Calculated properties

cubic Cs$_2$KGaF$_6$ in Fm$\bar{3}$m | GGA-PBE | E$_f$: -2.81 eV per atom
cubic Cs$_3$SeF in Pm$\bar{3}$m | r2SCAN+rVV10 | E$_f$: -1.95 eV per atom
orthorhombic Sb$_2$SeS$_2$ in Pnma | HSEsol | E$_f$: -0.28 eV per atom
cubic LuZr$_3$ in Pm$\bar{3}$m | GGA-PBE | E$_f$: 0.08 eV per atom
half-Heusler MnCoSb in F$\bar{4}$3m | r²SCAN | E$_f$: -0.14 eV per atom
orthorhombic Ba$_2$Lu$_2$O$_5$ in Pmma | HSE | E$_f$: -3.13 eV per atom
hexagonal Ta$_3$W$_2$Co$_3$B in P6$_3$/mcm | GGA-PBE | E$_f$: -0.23 eV per atom
orthorhombic Hf$_4$Ta$_2$O$_{13}$ in Ima2 | r²SCAN | E$_f$: -3.53 eV per atom
rhombohedral Li$_4$Co$_5$O$_{10}$ in R$\bar{3}$m | r2SCAN+U | E$_f$: -1.55 eV per atom
hexagonal Os$_3$Ir$_2$Cu$_3$ in P$\bar{6}$m2 | r²SCAN | E$_f$: 0.07 eV per atom
cubic La$_6$Pb$_2$C in Fm$\bar{3}$m | r2SCAN+rVV10 | E$_f$: -0.53 eV per atom
LaVO3(TeO3) in P21, no spin | r2SCAN+rVV10 | E$_f$: -2.46 eV per atom
orthorhombic FeCoSi in Pnma | GGA-PBE | E$_f$: -0.37 eV per atom
hexagonal ZrPb$_2$ in P6$_2$22 | r²SCAN | E$_f$: -0.16 eV per atom
orthorhombic La$_3$Mn$_4$Sn$_4$ in Immm | r²SCAN | E$_f$: -0.56 eV per atom
monoclinic Y$_2$BrCl$_2$ in C2/m | r2SCAN+rVV10 | E$_f$: -2.08 eV per atom
tetragonal LiMn$_2$NI$_2$ in I4mm | r²SCAN | E$_f$: -0.73 eV per atom
half-Heusler YPdBi in F-43m | r²SCAN | E$_f$: -1.05 eV per atom
TiSi4C5 in P3m1 | GGA-PBE | E$_f$: -0.16 eV per atom
RbSnI3 in Cmcm | r²SCAN | E$_f$: -1.02 eV per atom
monoclinic K$_2$VAsO$_5$ in Pm | r²SCAN | E$_f$: -2.13 eV per atom
monoclinic NaNi$_2$AlO$_6$ in C2/m | r2SCAN+rVV10 | E$_f$: -1.76 eV per atom
spinel CdIn$_2$Se$_4$ | HSE | E$_f$: -0.67 eV per atom
hexagonal KLuTe$_2$ in P6$_3$/mmc | r2SCAN+rVV10 | E$_f$: -1.57 eV per atom